First-principles data

| Compound | Space group | Theory | Remark | Result |
|---|---|---|---|---|
| La2AlInO6 | R-3 | HSE06 | - | lowest optical-branch frequency at the BZ center (negative for an imaginary mode) 46.07 1/cm |
| Zn6Se5S | P31m | r2SCAN+D3(BJ) | - | ΔHf -0.85 eV per atom |
| CaO | Pm-3m | HSE06 | doubtful: it includes the strain energy of another functional's geometry | energy difference ΔE vs. the rock salt (B1) structure 498.6 meV per atom |
| cesium copper aluminum fluoride CsCuAlF6 | C2 | HSE06 | - | lowest optical-branch frequency at the BZ center (negative for an imaginary mode) 56.09 1/cm |